First-principles data

We ran PBEsol on r2SCAN geometries on Sn impurity in IrSi [Pnma] (rich limits set by the pure elements or spontaneous vacancies, ignoring other compounds) (remark: the same calculation in r2SCAN missed its lab check; this route is in doubt) and found that its equilibrium activation energy of diffusion by Si vacancies, from its most stable site (Ir-rich) is 3.38 eV and its equilibrium activation energy of diffusion by Si vacancies, from its most stable site (Si-rich) is 5.47 eV. When dissolved Sb in WSi2 [I4/mmm] (rich limits set by the pure elements or spontaneous vacancies, ignoring other compounds) is calculated with PBEsol on r2SCAN geometries (remark: the same calculation in r2SCAN missed its lab check; may not be converged with the cell's size; this route is in doubt), the equilibrium activation energy of diffusion by Si vacancies, from its most stable site (W-rich) is 1.67 eV and the equilibrium activation energy of diffusion by Si vacancies, from its most stable site (Si-rich) is 2.34 eV. When Sn impurity in SiTi [Pnma] (rich limits set by the pure elements or spontaneous vacancies, ignoring other compounds) is calculated with optB86b-vdW on r2SCAN geometries (remark: the same calculation in r2SCAN missed its lab check), the equilibrium activation energy of diffusion by Si vacancies, from its most stable site (Ti-rich) is 4.08 eV and the equilibrium activation energy of diffusion by Si vacancies, from its most stable site (Si-rich) is 5.62 eV.